Q: What does r²SCAN+SOC give for Pb replacing As (PbAs) (5-fold site) in calcium nickel arsenide Ca2Ni3As4 (P4mm) (substituted fraction x = 1/16)?
A: The density of states within about 0.4 eV of the Fermi level is 0.487 states/eV per atom.